crystal	space group	functional	result
intermetallic Ca5MnPb3	#193	r2SCAN+SOC	anisotropy constant K 0.94 MJ/m³; magnetocrystalline anisotropy energy 1.6 meV per magnetic atom
intermetallic Ca2MgIn	#63	r²SCAN	avg. Bader charge (Ca) 1.27 e; avg. Bader charge (Mg) 0.50 e; avg. Bader charge (In) -3.05 e
Y2CrO6 (yttrium chromium oxide)	#121	r²SCAN	formation energy per atom -3.00 eV atom⁻¹
TiVSe2I2	Imm2	r2SCAN+rVV10	convex hull distance ΔE_hull 16 meV atom⁻¹; energy of cohesion 4.09 eV atom⁻¹; density ρ 5.35 g/cm³; formation enthalpy with spin-orbit coupling -1.054 eV atom⁻¹
intermetallic Ce2Zn5Sn	#63	r²SCAN	average volume of cerium atoms by Bader partitioning 22.4 Å³; average volume of zinc atoms by Bader partitioning 18.1 Å³; average volume of tin atoms by Bader partitioning 31.6 Å³
La3AcH8	Pm-3m	r²SCAN	lanthanum electric field gradient (V_zz) -1.68 ×10²¹ V/m²; electric field gradient asymmetry η at the lanthanum nucleus 0.00; modulus of the lanthanum nuclear quadrupole coupling e²Qq/h 8.38 MHz; frequency of the uppermost La NQR line 1.79 MHz; actinium electric field gradient (V_zz) 0.00 ×10²¹ V/m²; hydrogen electric field gradient (V_zz) -0.02 ×10²¹ V/m²
RbNa5I6	C2/m	r2SCAN+rVV10	convex hull distance ΔE_hull 20 meV atom⁻¹; energy of cohesion 2.76 eV atom⁻¹; density ρ 3.76 g/cm³; formation enthalpy with spin-orbit coupling -1.477 eV atom⁻¹
intermetallic Li2MgIn	#225	r²SCAN	interband contribution to ε_2 at 3 eV 7.6; interband contribution to ε_2 at 5 eV 2.5